Computed values

Ti4TaMo3Al2 (space group P4mm) by SCAN (remark: doubtful: it includes the strain energy of another functional's geometry) → formation energy per atom -0.3 eV atom⁻¹